{"formula": "2H-NbSe2", "sg": "P63/mmc", "xc": "r²SCAN", "current spin polarization (I_maj − I_min)/(I_maj + I_min) [%]": 0.00, "minimum plasma frequency over all directions [eV]": 2.26, "ħω_p (largest principal component) [eV]": 3.35, "bulk resistivity times mean free path, ρ_0λ [10⁻¹⁶ Ω m²]": 16.1, "(ρλ)_min (best transport axis) [10⁻¹⁶ Ω m²]": 12.5, "worst-axis ρλ product [10⁻¹⁶ Ω m²]": 38.8}
{"formula": "cubic AuBi2", "sg": "Pa-3", "xc": "r²SCAN+rVV10", "current spin polarization (I_maj − I_min)/(I_maj + I_min) [%]": 0.00, "v_F (rms) [10⁵ m/s]": 7.80, "minimum plasma frequency over all directions [eV]": 4.94, "bulk resistivity times mean free path, ρ_0λ [10⁻¹⁶ Ω m²]": 16.5, "(ρλ)_min (best transport axis) [10⁻¹⁶ Ω m²]": 16.5, "worst-axis ρλ product [10⁻¹⁶ Ω m²]": 16.5}
{"formula": "cubic MoOs3", "sg": "Pm-3m", "xc": "r²SCAN", "current spin polarization (I_maj − I_min)/(I_maj + I_min) [%]": 0.00, "minimum plasma frequency over all directions [eV]": 7.48, "ħω_p (largest principal component) [eV]": 7.48, "bulk resistivity times mean free path, ρ_0λ [10⁻¹⁶ Ω m²]": 6.2, "(ρλ)_min (best transport axis) [10⁻¹⁶ Ω m²]": 6.2, "worst-axis ρλ product [10⁻¹⁶ Ω m²]": 6.2}
{"formula": "cubic HfTi3N4", "sg": "Pm-3m", "xc": "r²SCAN", "current spin polarization (I_maj − I_min)/(I_maj + I_min) [%]": 0.00, "minimum plasma frequency over all directions [eV]": 7.35, "ħω_p (largest principal component) [eV]": 7.35, "bulk resistivity times mean free path, ρ_0λ [10⁻¹⁶ Ω m²]": 6.7, "(ρλ)_min (best transport axis) [10⁻¹⁶ Ω m²]": 6.7, "worst-axis ρλ product [10⁻¹⁶ Ω m²]": 6.7}
{"formula": "monoclinic Hf5ZrN3", "sg": "C2/m", "xc": "r²SCAN", "current spin polarization (I_maj − I_min)/(I_maj + I_min) [%]": 0.00, "minimum plasma frequency over all directions [eV]": 3.06, "ħω_p (largest principal component) [eV]": 5.28, "bulk resistivity times mean free path, ρ_0λ [10⁻¹⁶ Ω m²]": 15.6, "(ρλ)_min (best transport axis) [10⁻¹⁶ Ω m²]": 9.0, "worst-axis ρλ product [10⁻¹⁶ Ω m²]": 25.3}
{"formula": "hexagonal CaNi4B", "sg": "P6/mmm", "xc": "r²SCAN", "current spin polarization (I_maj − I_min)/(I_maj + I_min) [%]": 0.00, "minimum plasma frequency over all directions [eV]": 3.11, "ħω_p (largest principal component) [eV]": 3.26, "bulk resistivity times mean free path, ρ_0λ [10⁻¹⁶ Ω m²]": 17.2, "(ρλ)_min (best transport axis) [10⁻¹⁶ Ω m²]": 17.0, "worst-axis ρλ product [10⁻¹⁶ Ω m²]": 17.5}
{"formula": "orthorhombic ZrNiB4", "sg": "Cmmm", "xc": "r²SCAN", "current spin polarization (I_maj − I_min)/(I_maj + I_min) [%]": 0.00, "minimum plasma frequency over all directions [eV]": 2.83, "ħω_p (largest principal component) [eV]": 4.17, "bulk resistivity times mean free path, ρ_0λ [10⁻¹⁶ Ω m²]": 16.7, "(ρλ)_min (best transport axis) [10⁻¹⁶ Ω m²]": 12.2, "worst-axis ρλ product [10⁻¹⁶ Ω m²]": 22.2}
{"formula": "Nb3SeS3", "sg": "P63/m", "xc": "r²SCAN+rVV10", "current spin polarization (I_maj − I_min)/(I_maj + I_min) [%]": 0.00, "v_F (rms) [10⁵ m/s]": 2.12, "minimum plasma frequency over all directions [eV]": 0.79, "bulk resistivity times mean free path, ρ_0λ [10⁻¹⁶ Ω m²]": 44.2, "(ρλ)_min (best transport axis) [10⁻¹⁶ Ω m²]": 18.7, "worst-axis ρλ product [10⁻¹⁶ Ω m²]": 138.6}
{"formula": "Sc2Ni3", "sg": "I4/mmm", "xc": "r²SCAN", "current spin polarization (I_maj − I_min)/(I_maj + I_min) [%]": 0.00, "minimum plasma frequency over all directions [eV]": 3.76, "ħω_p (largest principal component) [eV]": 4.16, "bulk resistivity times mean free path, ρ_0λ [10⁻¹⁶ Ω m²]": 13.1, "(ρλ)_min (best transport axis) [10⁻¹⁶ Ω m²]": 11.2, "worst-axis ρλ product [10⁻¹⁶ Ω m²]": 14.3}
{"formula": "orthorhombic Rh2SnSb", "sg": "Pmc21", "xc": "r²SCAN", "current spin polarization (I_maj − I_min)/(I_maj + I_min) [%]": 0.00, "minimum plasma frequency over all directions [eV]": 2.64, "ħω_p (largest principal component) [eV]": 4.68, "bulk resistivity times mean free path, ρ_0λ [10⁻¹⁶ Ω m²]": 29.4, "(ρλ)_min (best transport axis) [10⁻¹⁶ Ω m²]": 16.7, "worst-axis ρλ product [10⁻¹⁶ Ω m²]": 54.9}
{"formula": "LaRh6Si4", "sg": "P-6m2", "xc": "r²SCAN", "current spin polarization (I_maj − I_min)/(I_maj + I_min) [%]": 0.00}
{"formula": "orthorhombic SrAg2Ga", "sg": "Pnma", "xc": "r²SCAN", "current spin polarization (I_maj − I_min)/(I_maj + I_min) [%]": 0.00, "minimum plasma frequency over all directions [eV]": 1.76, "ħω_p (largest principal component) [eV]": 3.45, "bulk resistivity times mean free path, ρ_0λ [10⁻¹⁶ Ω m²]": 34.4, "(ρλ)_min (best transport axis) [10⁻¹⁶ Ω m²]": 21.5, "worst-axis ρλ product [10⁻¹⁶ Ω m²]": 61.7}
{"formula": "Rb2Zn5Sb4", "sg": "Cmcm", "xc": "r²SCAN+rVV10", "current spin polarization (I_maj − I_min)/(I_maj + I_min) [%]": 0.00, "v_F (rms) [10⁵ m/s]": 3.76, "minimum plasma frequency over all directions [eV]": 0.46, "bulk resistivity times mean free path, ρ_0λ [10⁻¹⁶ Ω m²]": 690.6, "(ρλ)_min (best transport axis) [10⁻¹⁶ Ω m²]": 464.6, "plasma frequency along the a axis [eV]": 0.66}
{"formula": "tetragonal Zr3Si2", "sg": "P4/mbm", "xc": "r²SCAN", "current spin polarization (I_maj − I_min)/(I_maj + I_min) [%]": 0.00, "minimum plasma frequency over all directions [eV]": 3.38, "ħω_p (largest principal component) [eV]": 3.85, "bulk resistivity times mean free path, ρ_0λ [10⁻¹⁶ Ω m²]": 13.9, "(ρλ)_min (best transport axis) [10⁻¹⁶ Ω m²]": 11.7, "worst-axis ρλ product [10⁻¹⁶ Ω m²]": 15.4}
{"formula": "orthorhombic Sr2Ge3", "sg": "Cmcm", "xc": "r²SCAN", "current spin polarization (I_maj − I_min)/(I_maj + I_min) [%]": 0.00, "minimum plasma frequency over all directions [eV]": 1.95, "ħω_p (largest principal component) [eV]": 4.44, "bulk resistivity times mean free path, ρ_0λ [10⁻¹⁶ Ω m²]": 25.3, "(ρλ)_min (best transport axis) [10⁻¹⁶ Ω m²]": 14.6, "worst-axis ρλ product [10⁻¹⁶ Ω m²]": 56.3}
{"formula": "tetragonal Sc2S", "sg": "P4/nmm", "xc": "r²SCAN", "current spin polarization (I_maj − I_min)/(I_maj + I_min) [%]": 12, "minimum plasma frequency over all directions [eV]": 2.12, "ħω_p (largest principal component) [eV]": 3.16, "bulk resistivity times mean free path, ρ_0λ [10⁻¹⁶ Ω m²]": 23.6, "(ρλ)_min (best transport axis) [10⁻¹⁶ Ω m²]": 19.7, "worst-axis ρλ product [10⁻¹⁶ Ω m²]": 39.2}
{"formula": "Mg2InN", "sg": "P63/mmc", "xc": "r²SCAN", "current spin polarization (I_maj − I_min)/(I_maj + I_min) [%]": 0.00, "minimum plasma frequency over all directions [eV]": 2.03, "ħω_p (largest principal component) [eV]": 5.80, "bulk resistivity times mean free path, ρ_0λ [10⁻¹⁶ Ω m²]": 18.7, "(ρλ)_min (best transport axis) [10⁻¹⁶ Ω m²]": 14.1, "worst-axis ρλ product [10⁻¹⁶ Ω m²]": 54.9}
{"formula": "tetragonal Zr4NbZn3", "sg": "P4/mmm", "xc": "r²SCAN", "current spin polarization (I_maj − I_min)/(I_maj + I_min) [%]": 0.00, "minimum plasma frequency over all directions [eV]": 2.27, "ħω_p (largest principal component) [eV]": 4.24, "bulk resistivity times mean free path, ρ_0λ [10⁻¹⁶ Ω m²]": 13.8, "(ρλ)_min (best transport axis) [10⁻¹⁶ Ω m²]": 10.8, "worst-axis ρλ product [10⁻¹⁶ Ω m²]": 30.8}
{"formula": "orthorhombic AuGeTe", "sg": "Pmn21", "xc": "r²SCAN+rVV10", "current spin polarization (I_maj − I_min)/(I_maj + I_min) [%]": 0.00, "v_F (rms) [10⁵ m/s]": 6.63, "minimum plasma frequency over all directions [eV]": 1.40, "bulk resistivity times mean free path, ρ_0λ [10⁻¹⁶ Ω m²]": 25.6, "(ρλ)_min (best transport axis) [10⁻¹⁶ Ω m²]": 15.7, "worst-axis ρλ product [10⁻¹⁶ Ω m²]": 112.5}
{"formula": "trigonal La3ZnGa2", "sg": "P-3m1", "xc": "r²SCAN", "current spin polarization (I_maj − I_min)/(I_maj + I_min) [%]": 0.00, "minimum plasma frequency over all directions [eV]": 2.86, "ħω_p (largest principal component) [eV]": 2.98, "bulk resistivity times mean free path, ρ_0λ [10⁻¹⁶ Ω m²]": 25.0, "(ρλ)_min (best transport axis) [10⁻¹⁶ Ω m²]": 23.0, "worst-axis ρλ product [10⁻¹⁶ Ω m²]": 26.1}
{"formula": "famatinite Cu3SbS4", "sg": "I-42m", "xc": "r²SCAN", "current spin polarization (I_maj − I_min)/(I_maj + I_min) [%]": 0.00, "minimum plasma frequency over all directions [eV]": 0.87, "ħω_p (largest principal component) [eV]": 1.03, "bulk resistivity times mean free path, ρ_0λ [10⁻¹⁶ Ω m²]": 129.3, "(ρλ)_min (best transport axis) [10⁻¹⁶ Ω m²]": 121.4, "worst-axis ρλ product [10⁻¹⁶ Ω m²]": 148.9}
{"formula": "ε-Au3In", "xc": "r²SCAN", "current spin polarization (I_maj − I_min)/(I_maj + I_min) [%]": 0.00, "minimum plasma frequency over all directions [eV]": 7.68, "ħω_p (largest principal component) [eV]": 8.86, "bulk resistivity times mean free path, ρ_0λ [10⁻¹⁶ Ω m²]": 9.8, "(ρλ)_min (best transport axis) [10⁻¹⁶ Ω m²]": 8.5, "worst-axis ρλ product [10⁻¹⁶ Ω m²]": 10.7}
{"formula": "Ba8Nb7O24", "sg": "P3m1", "xc": "r²SCAN", "current spin polarization (I_maj − I_min)/(I_maj + I_min) [%]": 29, "minimum plasma frequency over all directions [eV]": 0.04, "ħω_p (largest principal component) [eV]": 1.23, "bulk resistivity times mean free path, ρ_0λ [10⁻¹⁶ Ω m²]": 110.1, "(ρλ)_min (best transport axis) [10⁻¹⁶ Ω m²]": 73.5, "v_F (rms) [10⁵ m/s]": 2.07}
{"formula": "tetragonal LaZrPt", "sg": "P4/nmm", "xc": "r²SCAN+D4", "current spin polarization (I_maj − I_min)/(I_maj + I_min) [%]": 0.00, "v_F (rms) [10⁵ m/s]": 4.73, "plasma frequency along the a axis [eV]": 4.08, "ω_p,b [eV]": 4.08, "c-axis plasma frequency [eV]": 4.38, "minimum plasma frequency over all directions [eV]": 4.08}
{"formula": "monoclinic La4Sb3S", "sg": "P2/c", "xc": "r²SCAN+rVV10", "current spin polarization (I_maj − I_min)/(I_maj + I_min) [%]": 0.00, "v_F (rms) [10⁵ m/s]": 6.29, "minimum plasma frequency over all directions [eV]": 2.93, "bulk resistivity times mean free path, ρ_0λ [10⁻¹⁶ Ω m²]": 34.0, "(ρλ)_min (best transport axis) [10⁻¹⁶ Ω m²]": 31.5, "worst-axis ρλ product [10⁻¹⁶ Ω m²]": 35.6}
{"formula": "orthorhombic Sr3In3Ga2", "sg": "Cmcm", "xc": "r²SCAN", "current spin polarization (I_maj − I_min)/(I_maj + I_min) [%]": 0.00, "minimum plasma frequency over all directions [eV]": 2.05, "ħω_p (largest principal component) [eV]": 3.49, "bulk resistivity times mean free path, ρ_0λ [10⁻¹⁶ Ω m²]": 39.9, "(ρλ)_min (best transport axis) [10⁻¹⁶ Ω m²]": 22.2, "worst-axis ρλ product [10⁻¹⁶ Ω m²]": 67.7}
{"formula": "rhombohedral AgIn3", "sg": "R-3m", "xc": "r²SCAN", "current spin polarization (I_maj − I_min)/(I_maj + I_min) [%]": 0.00, "minimum plasma frequency over all directions [eV]": 6.13, "ħω_p (largest principal component) [eV]": 8.58, "bulk resistivity times mean free path, ρ_0λ [10⁻¹⁶ Ω m²]": 10.3, "(ρλ)_min (best transport axis) [10⁻¹⁶ Ω m²]": 8.8, "worst-axis ρλ product [10⁻¹⁶ Ω m²]": 15.8}
{"formula": "orthorhombic TiTe5", "sg": "Cmcm", "xc": "r²SCAN", "current spin polarization (I_maj − I_min)/(I_maj + I_min) [%]": 0.00, "minimum plasma frequency over all directions [eV]": 0.36, "ħω_p (largest principal component) [eV]": 2.91, "bulk resistivity times mean free path, ρ_0λ [10⁻¹⁶ Ω m²]": 57.5, "(ρλ)_min (best transport axis) [10⁻¹⁶ Ω m²]": 35.3, "v_F (rms) [10⁵ m/s]": 5.67}
{"formula": "orthorhombic Bi2O2(BO3)", "sg": "Cmc21", "xc": "r²SCAN+rVV10", "current spin polarization (I_maj − I_min)/(I_maj + I_min) [%]": 0.00, "v_F (rms) [10⁵ m/s]": 3.06, "minimum plasma frequency over all directions [eV]": 1.29, "bulk resistivity times mean free path, ρ_0λ [10⁻¹⁶ Ω m²]": 30.5, "(ρλ)_min (best transport axis) [10⁻¹⁶ Ω m²]": 15.3, "worst-axis ρλ product [10⁻¹⁶ Ω m²]": 90.4}
{"formula": "tetragonal Pb4InTe5", "sg": "I4/mmm", "xc": "r²SCAN", "current spin polarization (I_maj − I_min)/(I_maj + I_min) [%]": 0.00, "minimum plasma frequency over all directions [eV]": 1.24, "ħω_p (largest principal component) [eV]": 2.41, "bulk resistivity times mean free path, ρ_0λ [10⁻¹⁶ Ω m²]": 77.0, "(ρλ)_min (best transport axis) [10⁻¹⁶ Ω m²]": 58.2, "worst-axis ρλ product [10⁻¹⁶ Ω m²]": 216.4}
{"formula": "Bi3Te2Se2", "sg": "C2/m", "xc": "r²SCAN+rVV10", "current spin polarization (I_maj − I_min)/(I_maj + I_min) [%]": 0.00, "v_F (rms) [10⁵ m/s]": 7.00, "minimum plasma frequency over all directions [eV]": 2.36, "bulk resistivity times mean free path, ρ_0λ [10⁻¹⁶ Ω m²]": 25.8, "(ρλ)_min (best transport axis) [10⁻¹⁶ Ω m²]": 16.3, "worst-axis ρλ product [10⁻¹⁶ Ω m²]": 52.3}
{"formula": "tetragonal pentatungsten trisilicide", "xc": "r²SCAN", "current spin polarization (I_maj − I_min)/(I_maj + I_min) [%]": 0.00, "minimum plasma frequency over all directions [eV]": 3.43, "ħω_p (largest principal component) [eV]": 3.73, "bulk resistivity times mean free path, ρ_0λ [10⁻¹⁶ Ω m²]": 15.9, "(ρλ)_min (best transport axis) [10⁻¹⁶ Ω m²]": 15.2, "worst-axis ρλ product [10⁻¹⁶ Ω m²]": 17.7}